Computed values

We ran N12 on Ta4WMo (P4/mmm) and found that its electronic density of states near the Fermi level (within about 0.2 eV) is 0.983 states/eV per atom. When a (10-10)-oriented surface of Zr2Ni4ZnAl (P-3m1, trigonal) (film thickness 10.5 Å) is calculated with HISS, the electronic density of states near the Fermi level (within about 0.2 eV) is 0.422 states/eV per atom. We ran DFT (r2SCAN) on a (11-20)-oriented surface of BaCaZn2Ge2 (P-3m1, trigonal) (film thickness 4.3 Å) (remark: doubtful: the average over energy may be far from the value at the Fermi level itself, and can even change the other way) and found that its electronic density of states near the Fermi level (within about 0.2 eV) is 0.236 states/eV per atom. When the (100) surface of MgMo2Si2 (P4/mbm) (9.9 Å film) is calculated with rev-vdW-DF2, the electronic density of states near the Fermi level (within about 0.2 eV) is 0.754 states/eV per atom. We ran DFT (LDA) on a (110)-oriented surface of PtNi4Cu4 (I4/mmm, tetragonal) (film thickness 10.7 Å) and found that its electronic density of states near the Fermi level (within about 0.2 eV) is 1.402 states/eV per atom. When a (100)-oriented surface of NbMo2Al8 (C2/m, monoclinic) (film thickness 13.6 Å) is calculated with MVS, the electronic density of states near the Fermi level (within about 0.2 eV) is 0.294 states/eV per atom. When a (10-10)-oriented surface of Zr2N (P-3m1, trigonal) (film thickness 14.1 Å) is calculated with hybrid DFT (HSE06), the electronic density of states near the Fermi level (within about 0.2 eV) is 0.714 states/eV per atom. We ran DFT-PBEsol on the (100) surface of LaMnSi (P4/nmm) (10.0 Å film) and found that its electronic density of states near the Fermi level (within about 0.2 eV) is 0.806 states/eV per atom, its spin polarization near the Fermi level is -18.71 % and its largest local spin magnetic moment μ_spin is 2.019 μB. We ran DFT-PBEsol on a (110)-oriented surface of CrTiZrN3 (I4mm, tetragonal) (film thickness 6.5 Å) and found that its electronic density of states near the Fermi level (within about 0.2 eV) is 0.283 states/eV per atom, its spin polarization near the Fermi level is 2.85 % and its largest local spin magnetic moment μ_spin is 2.480 μB. We ran DFT-PBEsol on a (11-20)-oriented surface of HfZrN2 (P-6m2, hexagonal) (film thickness 7.9 Å) and found that its electronic density of states near the Fermi level (within about 0.2 eV) is 0.544 states/eV per atom. When a 2D slab of HfVS2Se2 (Cm, monoclinic) (1-layer slab) is calculated with optPBE-vdW, the electronic density of states near the Fermi level (within about 0.2 eV) is 0.439 states/eV per atom, the spin polarization near the Fermi level is 82.93 % and the largest local spin magnetic moment μ_spin is 1.184 μB. We ran DFT (r2SCAN) on Sc4Ru2PdGa (R-3m, rhombohedral) and found that its electronic density of states near the Fermi level (within about 0.2 eV) is 0.412 states/eV per atom.